First-principles data

Q: What does r2SCAN give for Ca6Mg2Ir (Fm-3m)?
A: The average Bader volume of Ca is 21.0 Å3, the average Bader volume of Mg is 63.9 Å3 and the average Bader volume of Ir is 49.0 Å3.

Q: What does r2SCAN+rVV10 give for rubidium gold telluride (RbAuTe4) (C2/c)?
A: The average Bader volume of Rb is 30.0 Å3, the average Bader volume of Au is 29.1 Å3 and the average Bader volume of Te is 39.8 Å3.

Task: estimate the r2SCAN result for Co4GeN (C2/c).
Answer: average Bader volume of Co 10.5 Å3, average Bader volume of Ge 13.6 Å3 and average Bader volume of N 7.7 Å3

Task: estimate the r2SCAN+rVV10 result for barium uranium zirconium sulfide (BaUZrS6) (P-31c).
Answer: average Bader volume of Ba 28.2 Å3, average Bader volume of U 17.4 Å3, average Bader volume of Zr 12.5 Å3 and average Bader volume of S 32.3 Å3

Task: estimate the r2SCAN result for Ca2Ni6P3 (P-62m).
Answer: average Bader volume of Ca 11.8 Å3, average Bader volume of Ni 13.0 Å3 and average Bader volume of P 17.5 Å3

Q: What does r2SCAN give for CaNi2Al4 intermetallic (Pnma)?
A: The average Bader volume of Ca is 12.4 Å3, the average Bader volume of Ni is 26.1 Å3 and the average Bader volume of Al is 11.5 Å3.

Task: estimate the r2SCAN+rVV10 result for C10H22Cl4Cu2N2 (P2_1/c).
Answer: average Bader volume of N 10.1 Å3, average Bader volume of H 5.9 Å3, average Bader volume of Cu 15.4 Å3, average Bader volume of C 7.7 Å3 and average Bader volume of Cl 30.2 Å3

Q: What does r2SCAN give for Mg8Rh2Ag intermetallic (C2/m)?
A: The average Bader volume of Mg is 7.5 Å3, the average Bader volume of Rh is 48.0 Å3 and the average Bader volume of Ag is 44.9 Å3.